First-principles data

According to HSE06 on r2SCAN geometries, an In atom (bonded to 6 O; 2.37 Å from the defect) at an O vacancy (charge 0; the missing O was bonded to 1 In, 1 Ga and 2 Zn; nearest metals Zn at 1.7 Å, Zn at 1.7 Å, Ga at 1.7 Å, In at 2.4 Å and In at 3.4 Å) in amorphous InGaZnO4 (cooled at 270 K/ps) (remark: such values missed their lab check, which had only other elements; a learned potential made the glass; includes a lasting rearrangement of the glass) has a ¹¹⁵In quadrupolar coupling constant C_Q of -268 MHz.